Computed values

When InCa3O (11-20) (P63/mmc) (slab thickness = 6.8 Å) is calculated with HISS (remark: doubtful: it includes the strain energy of another functional's geometry), the γ_surf is 0.8 J m-2.

We ran r2SCAN on InZr2N (001) (Cmcm) (slab thickness = 4.6 Å) and found that its γ_surf is 1.3 J m-2.

When ordered Hf0.5Zr0.5NbSn (100) (I4mm) (slab thickness = 6.0 Å) is calculated with PBEsol, the γ_surf is 2.1 J m-2.

When Sn2PbS2Se (100) (Cmc21) (slab thickness = 11.3 Å) is calculated with PBEsol (remark: doubtful: the k-mesh, or the interpolation on it, may be too coarse), the γ_surf is 0.2 J m-2.

When InCuCa (10-10) (P-62m) (slab thickness = 6.4 Å) is calculated with HSE06 (remark: doubtful: it includes the strain energy of another functional's geometry), the γ_surf is 0.9 J m-2.

We ran r²SCAN+SOC on the (010) surface of Cu2HgGeS3Se (Cm) (3.9 Å film) (remark: doubtful: it includes the strain energy of another functional's geometry) and found that its γ_surf is 0.4 J m-2.

When Bi2CuY (100) (P4/nmm) (slab thickness = 9.0 Å) is calculated with N12 (remark: doubtful: it includes the strain energy of another functional's geometry), the γ_surf is 0.8 J m-2.

We ran SevenNet-0 (machine-learned potential) on the (010) surface of SrCF (C2/m) (4.1 Å film) and found that its γ_surf is 0.5 J m-2.

When Sn2MgSb2 (100) (Cmc21) (slab thickness = 9.5 Å) is calculated with r2SCAN, the γ_surf is 0.3 J m-2.

When IrLaSbO (100) (P4/nmm) (slab thickness = 6.3 Å) is calculated with r2SCAN, the γ_surf is 1.1 J m-2.

We ran r²SCAN+SOC on La3N2S (11-20) (P-3m1) (slab thickness = 9.5 Å) and found that its γ_surf is 1.2 J m-2.

When Al3CuRu2 (001) (Pmma) (slab thickness = 12.6 Å) is calculated with PET-OMAD-S (machine-learned potential), the γ_surf is 1.4 J m-2.